DFT results

Task: estimate the HSE06 hybrid DFT result for Ba2CaUO6 (space group Fm-3m, no. 225).
Answer: calculated band gap 4.16 eV

Task: estimate the r2SCAN meta-GGA result for KBiTi2O6 (space group P4mm, no. 99).
Answer: calculated band gap 2.78 eV
As measured, K0.5Bi0.5TiO3 (alloy, P4mm) has an optical gap of 3.01 eV (ceramic, direct, (αhν)^2 plot, UV-visible Tauc plot).